Computed values

* AgBi$_4$Te$_2$ (silver bismuth telluride) [R3m]: r2SCAN+rVV10 total magnetic moment per atom 0.0 μ_B/atom
* CaGe$_3$Se$_4$ [Cc]: B3LYP total magnetic moment per atom 0.0 μ_B/atom
* Mg-Ta-W-Au compound Mg$_3$Ta$_3$W$_2$Au$_4$ [P4/mmm]: r2SCAN meta-GGA total magnetic moment per atom 0.0 μ_B/atom
* SrNb$_2$Se$_4$ (strontium niobium selenide) [Pbcm]: HSE06 hybrid DFT total magnetic moment per atom 0.0 μ_B/atom
* orthorhombic BaSiO$_3$: r2SCAN meta-GGA total magnetic moment per atom 0.0 μ_B/atom
* Mg3TiO3N [P4/mmm]: r2SCAN meta-GGA total magnetic moment per atom 0.0 μ_B/atom
* Sc-Mn-Fe compound ScMnFe$_4$ [F$\bar{4}$3m]: r2SCAN meta-GGA total magnetic moment per atom 2.2 μ_B/atom
* KAl$_3$SnP$_4$ (potassium aluminum tin phosphide) [R3m]: r2SCAN+rVV10 total magnetic moment per atom 0.0 μ_B/atom
* VMn5Al2Si10 [P2]: r2SCAN meta-GGA total magnetic moment per atom 0.0 μ_B/atom
* PdSn2S6 [P-31m]: HSE06+D3 total magnetic moment per atom 0.0 μ_B/atom
* Dy2Pt2In [P4/mbm]: r2SCAN meta-GGA (remark: 4f moments left out) total magnetic moment per atom 0.0 μ_B/atom
* K$_2$H (potassium hydride) [P$\bar{3}$m1]: r2SCAN meta-GGA total magnetic moment per atom 0.0 μ_B/atom
* InSb$_3$S$_6$ [C2/m]: r2SCAN+rVV10 total magnetic moment per atom 0.0 μ_B/atom
* Sc$_2$Mg$_7$N (scandium magnesium nitride) [P$\bar{3}$m1]: r2SCAN meta-GGA total magnetic moment per atom 0.0 μ_B/atom
* KCu$_6$Se$_2$ (potassium copper selenide) [P4/mmm]: r2SCAN meta-GGA total magnetic moment per atom 0.0 μ_B/atom
* ZnGeTe$_2$ [I$\bar{4}$2d]: r2SCANh total magnetic moment per atom 0.0 μ_B/atom
* Li2BeSi4C8 [Imm2]: r2SCAN meta-GGA total magnetic moment per atom 0.0 μ_B/atom
* Zr$_4$BeSiB$_6$ [Pmm2]: r2SCAN meta-GGA total magnetic moment per atom 0.0 μ_B/atom
* MgNbO$_3$ (magnesium niobium oxide) [R$\bar{3}$]: r2SCAN meta-GGA total magnetic moment per atom 0.0 μ_B/atom
* BaSrF4 [P4/mmm]: r2SCAN meta-GGA total magnetic moment per atom 0.0 μ_B/atom
* MnFe$_2$O$_5$ (manganese iron oxide) [Pnnm]: r2SCAN+U total magnetic moment per atom 0.4 μ_B/atom
* SrRhGa$_4$Si$_2$ (strontium rhodium gallium silicide) [P4/mmm]: r2SCAN meta-GGA total magnetic moment per atom 0.0 μ_B/atom
* Sc-Ni-Ru compound Sc$_2$NiRu [Fm$\bar{3}$m]: revTPSS total magnetic moment per atom 0.0 μ_B/atom
* MnCoP4 [P21212]: r2SCAN meta-GGA total magnetic moment per atom 0.0 μ_B/atom